A surface Hf atom (bonded to 6 O, and to O of the adsorbate; 1.6 Å below the adsorbate-free surface's top heavy atom) beside the adsorbed product of the step O-H* + O-Hf(OH)3* → (O)2Hf(OH)2* + H2O (earlier: HfCl4 binds at O-H and loses Cl as HCl, then H2O replaces the grafted group's Cl with OH, releasing HCl (three times)) on hydroxylated (-111) surface of monoclinic HfO2 with 2.3 terminal and 2.3 bridging OH groups per nm² (adsorption density 0.76 nm⁻²) was studied in r2SCAN ΔSCF on r2SCAN+rVV10 geometries (remark: its lab check passed, but had no case like this; its calibration, in a metal, may not carry over; the product may have lower forms; less sure for a transition metal in a compound), where its core-level Hf 4f7/2 binding energy (from the vacuum level of the adsorbate-free surface, calibrated to one measured line) equals 21.63 eV.